| Crystal | Symmetry | System | Method | Remark | Result | measured |
|---|---|---|---|---|---|---|
| ordered Sc$_{0.25}$Al$_{0.75}$N | Pmn2$_1$ | - | r²SCAN | - | density 3.35 g/cm³; energy above competing phases 112 meV/atom; cohesive energy 5.90 eV/atom | - |
| MoIr$_2$Pt$_6$ | P-31m | - | r²SCAN | - | shear modulus 112 GPa; Young's modulus 299 GPa | - |
| Sb2O5 | C2/c | - | HSE06 | - | computed band gap 2.4 eV | Sb2O5 (phase not stated): band gap 3.0 eV (anodic passive film on the metal) |
| Hf$_3$Os$_2$Ag$_2$ | I4/mmm | - | PBEsol | - | bulk modulus 186 GPa | - |
| AgScHfSe$_4$ | P4$_1$22 | - | HSE06 | - | net moment 0.0 μB/atom | - |
| Tc$_4$CoIr$_3$ | Amm2 | - | r²SCAN | - | net moment 0.0 μB/atom | - |
| GdLuGaAlO$_6$ | I4$_1$/a | - | HSE06 | - | computed least direct gap 5.62 eV; density 7.32 g/cm³; energy above competing phases 9 meV/atom | - |
| Mg$_3$ZnInGa$_7$Te$_{16}$ | P-4 | (1 0 0) surface plane | r²SCAN | may be polar | surface energy 0.4 J/m2 | - |
| In$_2$W$_3$Mo$_3$S$_6$ | P-6 | - | r²SCAN+rVV10 | - | bulk modulus 47 GPa | - |
| KTlZrF$_8$ | C2/c | (1 0 0) surface plane | r²SCAN | - | surface energy 0.4 J/m2 | - |
| KZnP | P6$_3$/mmc | - | r²SCAN | - | bulk modulus 42 GPa | - |
| Ta$_3$Cr$_3$C | Fd-3m | - | r²SCAN | - | volume 13 Å³/atom | - |